Calculated properties

Formula; System; Theory; Remark; Electric quadrupole coupling constant C_Q of the O-17 nucleus [MHz]
amorphous In-Ga-Zn oxide (In:Ga:Zn = 2:1:3); "O atom (bonded to 3 In and 1 Zn; 2.68 Å from the defect) at interstitial H (charge +1; as a hydroxyl; nearest metals Ga at 2.5 Å, In at 2.5 Å, Ga at 2.8 Å, Zn at 2.9 Å and In at 2.9 Å)"; LAK on r2SCAN geometries; "such values missed their lab check; a learned potential made the glass"; 2.10